DFT results

| Crystal | Symmetry | Method | Result |
|---|---|---|---|
| LiCoScF6 | P-31c | r²SCAN+U | mean Bader charge (Li) 0.93 e; mean Bader charge (Co) 1.53 e; mean Bader charge (Sc) 2.24 e; mean Bader charge (F) -0.78 e |
| tetragonal NiRh3Pt12 | P4/mmm, tetragonal | r2SCAN | plasma frequency 5.98 eV; rms Fermi velocity 3.96 ×10⁵ m/s; resistivity times mean free path 6.42 ×10⁻¹⁶ Ω m²; lowest plasma frequency 5.26 eV; highest plasma frequency 6.30 eV; resistivity times mean free path along best axis 5.78 ×10⁻¹⁶ Ω m² |
| Sr2GeSe4 | P21 | r²SCAN+rVV10 | electron density of states mass 1.6 m_e; effective density of conduction states at 300 K 5e+19 per cm³; distance to the next conduction band 0.02 eV; hole mass 0.86 m_e; hole density of states mass 1.5 m_e; effective density of valence states at 300 K 4.7e+19 per cm³ |
| TiVO3 | R3c | r²SCAN+U | field gradient Vzz (Ti) 0.37 ×10²¹ V/m²; field gradient's asymmetry (Ti) 0.00; quadrupole coupling size (Ti) 2.22 MHz; highest NQR line (Ti) 0.475 MHz; field gradient Vzz (V) 1.28 ×10²¹ V/m²; field gradient's asymmetry (V) 0.00 |